TiNiSi2 in P4/mmm / r2SCAN / formation enthalpy: -0.48 eV per atom
As1 W1 in No. 186 / PBE (remark: doubtful: it includes the strain energy of another functional's geometry) / formation enthalpy: 0.46 eV per atom
C1 O4 Ti1 in No. 141 / MACE-MPA-0 (machine-learned potential) / formation enthalpy: -2.10 eV per atom
SrRuO3 in P4/mbm / PBE / formation enthalpy: -1.91 eV per atom
As3 Ga2 P1 Sb2 in No. 8 / PBE+D3 (remark: doubtful: it includes the strain energy of another functional's geometry) / formation enthalpy: -0.09 eV per atom
YSc2AlN4 in I-4m2 / PET-OMat-S (machine-learned potential) / formation enthalpy: -1.54 eV per atom
nickel disilicide in No. 139 / PBEsol / formation enthalpy: -0.08 eV per atom [experiment: NiSi2 (Fm-3m): formation enthalpy -94.2 kJ/mol (298 K)]
As1 In3 P2 in No. 156 / r2SCAN / formation enthalpy: -0.38 eV per atom
ordered Ga<sub>0.5</sub>Al<sub>0.5</sub>N in No. 160 / SevenNet-0 (machine-learned potential) / formation enthalpy: -0.98 eV per atom
C1 Ca1 Ni3 in No. 221 / LDA / formation enthalpy: -0.10 eV per atom
Ir1 Si4 Ti3 in No. 6 / PBEsol / formation enthalpy: -0.71 eV per atom
B3 C3 Ce1 in No. 160 / PBEsol / formation enthalpy: -0.09 eV per atom
Pd1 Sb4 in No. 68 / PET-OMat-S (machine-learned potential) / formation enthalpy: -0.07 eV per atom
Au1 Cu2 Sn1 in No. 225 / LAK (remark: doubtful: it includes the strain energy of another functional's geometry) / formation enthalpy: 0.14 eV per atom
CdZnAsCl in R3m / PBE+SOC (remark: doubtful: it includes the strain energy of another functional's geometry) / formation enthalpy: -0.42 eV per atom
Hf1 Si4 Ti1 W2 in No. 6 / rSCAN (remark: doubtful: it includes the strain energy of another functional's geometry) / formation enthalpy: -0.34 eV per atom